Calculated properties

[PET-MAD-S 1.6 (machine-learned potential)] orthorhombic Hf₂ZrPt₃Al₃ (Amm2) (remark: doubtful: it relaxed to a cell whose proportions differ from the given one's by over 8%): bulk modulus = 159 GPa
[HSE06] tetragonal CoPtNi₂Al₄ (P4mm), (1 1 0) slab, d_slab = 10.2 Å: net magnetic moment = 0.2 μB/atom
[r²SCAN] ZrTiAg, thin film exposing the (100) face, thickness ≈ 9 Å, Li substituted for the outermost Ag: theoretical band gap = 0.0 eV
[PET-OMat-S (machine-learned potential)] tetragonal NbTaGe₂Sb₂ (P4mm): volume = 19 Å³/atom